orthorhombic LaZn4In (No. 65) by PBEsol+D3(BJ) -> density of states within about 0.2 eV of the Fermi level 0.347 states/eV per atom
LaCuAl3 (I4mm) by DFT (PBEsol) -> resistivity times mean free path, ρλ (along c) 23.83 10⁻¹⁶ Ω m²
CuAl3P2Se2 (P-4m2) by r2SCAN+D3(BJ)-ATM -> calculated band gap 1.2 eV
Au2MgSiSe2Te2 (C2) by PBEsol+D3 -> calculated band gap 1.3 eV
tetragonal ordered Mg0.4Zn0.6O (No. 139), +3% isotropic strain within the (001) plane by DFT (r2SCAN) -> lattice constant a 3.096 Å, lattice constant c 20.67 Å, density 5.446 g/cm³, mean distance to the nearest neighbour 2.063 Å, shortest distance from Zn to its first shell of neighbours 2.066 Å, longest distance from Zn to its first shell of neighbours 2.189 Å
tetragonal YLuPAsO8 (No. 119) by LDA+U -> mean electron mass 0.58 electron masses
tetragonal YCuBC (No. 129) by DFT (PBEsol) -> density of states within about 0.2 eV of the Fermi level 0.273 states/eV per atom, shear modulus (Hill average) 87.42 GPa, Young's modulus (Hill average) 219.3 GPa, elastic constant C11 259.9 GPa, elastic constant C12 107.0 GPa, elastic constant C13 85.03 GPa
tetragonal Ga2AlBAs4 (No. 111) by GFN1-xTB (tight binding) -> bulk modulus 72 GPa